First-principles data

rhombohedral Sc2SnP (R-3m) / r2SCAN meta-GGA / G-modulus 43 GPa / tensile modulus 109 GPa
monoclinic Sb3Te2Se2 (C2/m) / r2SCAN+rVV10 / G-modulus 11 GPa / tensile modulus 31 GPa
tetragonal ordered Mg0.5Zn0.5Ga (P4/mmm) / r2SCAN meta-GGA / G-modulus 23 GPa / tensile modulus 61 GPa
rock-salt CaS (Fm-3m) / r2SCAN+rVV10 / G-modulus 44 GPa / tensile modulus 108 GPa
cubic AgSc5S8 (F-43m) / r2SCAN meta-GGA / G-modulus 23 GPa / tensile modulus 64 GPa
rhombohedral arsenic (R-3m) / r2SCAN meta-GGA / G-modulus 14 GPa / tensile modulus 33 GPa; vs experimental value: As (α-As, R-3m): Young's modulus 22 GPa
monoclinic Cu2HgSiSe2S2 (C2) / r2SCAN meta-GGA / G-modulus 28 GPa / tensile modulus 74 GPa
orthorhombic yttrium borate (Cmcm) / r2SCAN meta-GGA / G-modulus 102 GPa / tensile modulus 256 GPa
CaZnFe2Ti4O12 (Immm) / r2SCAN+U / G-modulus 114 GPa / tensile modulus 290 GPa
cubic Sc3GaO (Pm-3m) / r2SCAN meta-GGA / G-modulus 74 GPa / tensile modulus 182 GPa
hexagonal YPdPb (P-62m) / r2SCAN meta-GGA / G-modulus 40 GPa / tensile modulus 105 GPa
orthorhombic ZrTa2C (Cmmm) / r2SCAN meta-GGA / G-modulus 57 GPa / tensile modulus 156 GPa
tetragonal Er5Ni2Sb (I4/mcm), ISPIN = 1 / r2SCAN meta-GGA / G-modulus 26.3 GPa / tensile modulus 70.3 GPa
monoclinic Cs2Tb6N2Te7 (C2/m) / r2SCAN+rVV10 / G-modulus 18 GPa / tensile modulus 46 GPa
monoclinic Lu3Se2S2 (C2/m) / r2SCAN+rVV10 / G-modulus 43 GPa / tensile modulus 105 GPa
Nb4Co2N (Fd-3m) / r2SCAN meta-GGA / G-modulus 103 GPa / tensile modulus 269 GPa